- gas-phase dissociation MoOCl(NMe2)⁺ → MoCl(NMe2)⁺ + O: ωB97M-V//ωB97X-D3(BJ) (remark: not checked against measurements) ΔE_diss(0 K) 5.85 eV
- gas-phase dissociation Hf(CH2SiMe3)Cl3⁺ (rearranged) → Hf(CH2SiMe3)Cl2⁺ (rearranged) + Cl: ωB97M-V//ωB97X-D3(BJ) (remark: not checked against measurements) ΔE_diss(0 K) 2.13 eV
- gas-phase dissociation PCl2(NHtBu)⁺ → PCl2 + NHtBu⁺ (rearranged): ωB97M-V//ωB97X-D3(BJ) (remark: not checked against measurements; the ion is at best metastable) ΔE_diss(0 K) -0.35 eV
- reaction ReH2⁺(g) → ReH⁺(g) + H(g): ωB97M-V//ωB97X-D3(BJ) (remark: not checked against measurements) ΔE_diss(0 K) 2.52 eV
- the gas-phase dissociation SiF3(hfac)⁻ → SiF2(hfac) + F⁻, hfac: hexafluoroacetylacetonato: ωB97M-V//ωB97X-D3(BJ) (remark: not checked against measurements) ΔE_diss(0 K) 3.92 eV
- MoBr(CO)3 + Br⁺ dissociation channel of isolated MoBr2(CO)3⁺: ωB97M-V//ωB97X-D3(BJ) (remark: not checked against measurements) ΔE_diss(0 K) 6.18 eV
- gas-phase dissociation CF3CF=CH2⁺ → CH2CFCF2 + F⁺, parent molecule: 2,3,3,3-tetrafluoropropene: ωB97M-V//ωB97X-D3(BJ) (remark: not checked against measurements) ΔE_diss(0 K) 11.79 eV
- gas-phase dissociation AlH2(OiPr)⁻ → AlH(OiPr) + H⁻: ωB97M-V//ωB97X-D3(BJ) (remark: not checked against measurements) ΔE_diss(0 K) 2.92 eV
- the gas-phase dissociation GaCl(OEt)⁺ → GaCl + OEt⁺ (rearranged): ωB97M-V//ωB97X-D3(BJ) (remark: not checked against measurements) ΔE_diss(0 K) 0.08 eV
- gas-phase dissociation SnMe3(SiMe3)⁻ → SnMe3 + SiMe3⁻: ωB97M-V//ωB97X-D3(BJ) (remark: not checked against measurements; the ion is at best metastable) ΔE_diss(0 K) 1.45 eV
- the gas-phase dissociation CoCp(C2H4)⁻ → CoCp⁻ + C2H4: ωB97M-V//ωB97X-D3(BJ) (remark: not checked against measurements; a structure keeps a stray imaginary mode) ΔE_diss(0 K) 1.54 eV
- gas-phase reaction AlH3(C2H4)⁻ → AlH2(C2H4) + H⁻: ωB97M-V//ωB97X-D3(BJ) (remark: not checked against measurements) ΔE_diss(0 K) 2.81 eV